the gas-phase dissociative ionization e⁻ + SbF → Sb + F⁺ + 2 e⁻
functional: B2GP-PLYP-D3(BJ)//ωB97X-D3(BJ)
remark: not checked against measurements
0 K thermochemical limit for the reaction: 21.49 eV

the gas-phase dissociative electron attachment e⁻ + Zr(vinyl)(OMe)3 → Zr(OMe)3⁻ + C2H3
functional: B2GP-PLYP-D3(BJ)//ωB97X-D3(BJ)
remark: not checked against measurements
0 K thermochemical limit for the reaction: 3.17 eV

gas-phase dissociative ionization e⁻ + BuPO3H2 → CH2CH2P(O)(OH)2 + C2H5⁺ + 2 e⁻, parent molecule: butylphosphonic acid
functional: CCSD(T)//ωB97X-D3(BJ)
remark: not checked against measurements
0 K thermochemical limit for the reaction: 11.85 eV

gas-phase dissociative ionization e⁻ + Mo(allyl)(CO)2 → Mo(allyl)(CO) + CO⁺ + 2 e⁻
functional: PBE0-D3(BJ)//ωB97X-D3(BJ)
remark: not checked against measurements; a ground state's spin is unsure
0 K thermochemical limit for the reaction: 15.91 eV

dipolar dissociation (DD) channel e⁻ + SnCl3(OSiH3) → Cl⁻ + [SnCl2(OSiH3)]⁺ + e⁻ (gas phase)
functional: PBE0-D3(BJ)//ωB97X-D3(BJ)
remark: not checked against measurements
0 K thermochemical limit for the reaction: 8.44 eV

the gas-phase dissociative ionization e⁻ + InH2(iPr) → InH(iPr) + H⁺ + 2 e⁻
functional: ωB97M-V//ωB97X-D3(BJ)
remark: not checked against measurements
0 K thermochemical limit for the reaction: 16.45 eV

dissociative (e,2e) ionization of gas-phase BCl(NH2)2 to NH2⁺ and neutral BCl(NH2)
functional: r2SCAN-D4//ωB97X-D3(BJ)
remark: not checked against measurements
0 K thermochemical limit for the reaction: 16.26 eV

gas-phase dissociative ionization e⁻ + SiF(NHMe) → SiF⁺ + NHMe + 2 e⁻
functional: r2SCAN-D4//ωB97X-D3(BJ)
remark: not checked against measurements
0 K thermochemical limit for the reaction: 11.77 eV

the gas-phase dissociative electron attachment e⁻ + tBuNHNH2 → (CH3)2CNHNH2 + CH3⁻, parent molecule: tert-butylhydrazine
functional: ωB97M-V//ωB97X-D3(BJ)
remark: not checked against measurements
0 K thermochemical limit for the reaction: 3.38 eV

gas-phase EI fragmentation pathway COS + e⁻ → CS + O⁺ + 2e⁻
functional: r2SCAN-D4//ωB97X-D3(BJ)
remark: not checked against measurements
0 K thermochemical limit for the reaction: 21.03 eV

gas-phase ion-pair formation e⁻ + GaMe2(iBu) → GaMe(iBu)⁺ + CH3⁻ + e⁻
functional: B2GP-PLYP-D3(BJ)//ωB97X-D3(BJ)
remark: not checked against measurements
0 K thermochemical limit for the reaction: 8.82 eV

the gas-phase dissociative ionization e⁻ + Sc(OH)2 → Sc(OH)⁺ + OH + 2 e⁻
functional: r2SCAN-D4//ωB97X-D3(BJ)
remark: not checked against measurements
0 K thermochemical limit for the reaction: 11.34 eV